DFT results

According to DFT-r2SCAN, substitutional S on the B site in YIr₃B₂ [P6/mmm] (1 out of 12) has an electronic density of states near the Fermi level (within about 0.4 eV) of 0.306 states/eV per atom.